Calculations on Hg_{Ga} (site 2 of 6) in a sheet of Ga6Te5Se (1 out of 18) with r²SCAN+D3(BJ)-ATM yield an energy of substitution of 1.4 eV. With EAM (force field), we obtain for CuPd7Ag10 [Cm] (mid pair) a pairwise interaction energy ΔE_int (positive = repulsive) of -0.018 eV. Calculations on BaSrRh6Zn4 [P6/mmm] with r2SCAN yield a density of states within about 0.4 eV of the Fermi energy of 0.992 states/eV per atom, a modulus of rigidity (Hill average) of 50.41 GPa, an E_VRH of 133.0 GPa, a single-crystal elastic constant C11 of 174.2 GPa, a single-crystal elastic constant C12 of 91.25 GPa and a single-crystal elastic constant C13 of 88.75 GPa. Calculations on Cs5KS6 [Amm2] with r2SCAN yield a ΔE_mix vs. P-62m KS and P-62m CsS of 1.808 meV atom⁻¹. With LDA, we obtain for BaAg2GeSeS3 [Cm] (remark: doubtful: it includes the strain energy of another functional's geometry) a ΔE_mix vs. I-42m BaAg2GeS4 and I-42m BaAg2GeSe4 of 4.972 meV atom⁻¹. With HSE06, we obtain for CuAg2InTiSe4 [P-42m] a formation energy from the elements of -0.6 eV per atom. Calculations on NiCu2Al [I-4m2] with r2SCAN yield a length of lattice vector a of 3.647 Å, a lattice parameter c of 6.999 Å, a ρ_calc of 7.589 g/cc, a nearest-neighbor distance averaged over all atoms of 2.527 Å and a minimum interatomic distance of 2.527 Å. With PBEsol+DMFT, we obtain for the (110) surface of Mn2Fe2PdNi3 [P4/mmm] (3.7 Å film) a maximum dynamically screened moment of a d shell in the paramagnetic state of 3.851 μ_B and a maximum instantaneous local moment of a d shell of 3.944 μ_B. Calculations on RuAg6Ir2 [Immm] with PBEsol+DMFT yield a maximum dynamically screened moment of a d shell in the paramagnetic state of 0.767 μ_B, a maximum instantaneous local moment of a d shell of 1.683 μ_B and a m*/m_band of 1.397. With PBEsol, we obtain for neutral V_{Bi} in Sr4Bi2Sb [I-42d] (cell size N_atoms = 28) a density of states within about 0.4 eV of the Fermi energy of 0.443 states/eV per atom. With r2SCAN, we obtain for neutral V_{Si} in Hf4SiC2 [P21/m] (cell size N_atoms = 28) a mean radial displacement of the defect's first coordination shell (positive outward) of -0.091 Å and a largest displacement magnitude among host-lattice atoms of 0.219 Å. With MS0, we obtain for neutral Ta_{i} in ordered LaTa0.5Nb0.5O4 [C2] (cell size N_atoms = 24) a cell spin magnetic moment of 1 μ_B and a maximum site-projected spin moment of 0.250 μ_B. Calculations on a (001)-oriented surface of Co2Pt2Ni5 [C2/m] (film 10.8 angstroms in thickness) with PBEsol yield a work function Φ of 5.3 eV. Calculations on Te_{S} (6-fold site) in Ca3Sc3ZnS8 [R-3m] (1 out of 16) with HSE06 yield a density of states within about 0.4 eV of the Fermi energy of 0.201 states/eV per atom. Calculations on Bi_{Te} in SrAgTeF [P4/nmm] (1 out of 8) with HSE06 yield a calculated largest eigenvalue gap in the neighborhood of the Fermi level of 1.260 eV, a calculated HOMO-LUMO gap of 0.000 eV and a maximum site-projected spin moment of 0.285 μ_B. With PBEsol, we obtain for neutral Bi_{Se} in Ca4NBiSe [Cmcm] (28-atom supercell, referenced to the pure elements) a defect formation enthalpy ΔH_f of 2.2 eV. Calculations on La2Cu2Ga [P4/mbm] with PBEsol yield a bulk modulus of 66 GPa. With r²SCAN+D3(BJ), we obtain for Mo substituting for Ti in C49 TiSi2 [Cmcm] (10% Mo) a density of states within about 0.4 eV of the Fermi energy of 0.312 states/eV per atom. With PBEsol, we obtain for Ga_{Au} (site 4 of 5) in Pt3Au12Ag [P4/mmm] (1 out of 24) a density of states within about 0.4 eV of the Fermi energy of 0.309 states/eV per atom. Calculations on Cu_{Au} in Lu2Au2In [P4/mbm] (1 out of 12) with r²SCAN+rVV10 yield a density of states within about 0.4 eV of the Fermi energy of 0.510 states/eV per atom. With LDA, we obtain for a (100)-oriented surface of NaAlSi [P4/nmm] (film 12.3 angstroms in thickness) (remark: doubtful: it includes the strain energy of another functional's geometry) an E_surf of 0.7 J m⁻². Calculations on a (100)-oriented surface of IrCuZnGa [I-4m2] (film 9.5 angstroms in thickness) with PBEsol yield an E_surf of 1.7 J m⁻². Calculations on neutral V_{As} in K2AuAsS4 [P21/m] (32-atom supercell, referenced to the pure elements) with r²SCAN+D4 yield a defect formation enthalpy ΔH_f of 2.2 eV. Calculations on a (0001)-cut slab of Ru4Co (thickness ≈ 11 Å, indexed as {111} in the underlying cubic cell, Ir substituted for the outermost Ru) with PBEsol+DMFT yield a maximum dynamically screened moment of a d shell in the paramagnetic state of 0.527 μ_B, a maximum instantaneous local moment of a d shell of 1.589 μ_B and a m*/m_band of 1.382. With PBEsol, we obtain for neutral B_{i} in GdPd2O4 [I41/a] (28-atom supercell, referenced to the pure elements) a defect formation enthalpy ΔH_f of -1.7 eV. With PBEsol, we obtain for Ag_{Ru} in RuRh5Ni2 [I4/mmm] (1 out of 4) a density of states within about 0.4 eV of the Fermi energy of 1.485 states/eV per atom, a near-E_F spin polarization of -0.06 %, a cell spin magnetic moment of 12.46 μ_B and a maximum site-projected spin moment of 0.663 μ_B. With optB88-vdW, we obtain for Ti substituting for Sc in ScIn2AlN4 [Amm2] (1 in 4) (remark: doubtful: it includes the strain energy of another functional's geometry) an energy of substitution of 0.7 eV. With HSE12, we obtain for FeSi4As3P [P1] a calculated band gap E_g of 1.9 eV. With HSE12, we obtain for a (100)-oriented surface of CoAg3Cu2 [C2/m] (film 4.1 angstroms in thickness) (remark: doubtful: it includes the strain energy of another functional's geometry) an E_surf of 1.1 J m⁻². Calculations on a (100)-oriented surface of Mg2Si [P4/nmm] (film 4.1 angstroms in thickness) with HSE06 (remark: doubtful: it includes the strain energy of another functional's geometry) yield an E_surf of 0.7 J m⁻². Calculations on Cl_{S} (site 2 of 4) in a sheet of ordered Hf0.8Zr0.2S1.6Te0.4 (1 out of 24) with r2SCAN yield a length of lattice vector a of 3.723 Å, a cell parameter along the b axis of 32.06 Å, an out-of-plane distance between the outermost atoms of 4.119 Å, an average distance from the dopant site to its 3 nearest neighbors of 2.727 Å and a relative variation of the area per atom of -0.333 %. Calculations on a (001)-oriented surface of Mg3PtPd [Cmcm] (film 9.1 angstroms in thickness) with r2SCAN yield a density of states within about 0.2 eV of the Fermi energy of 0.364 states/eV per atom.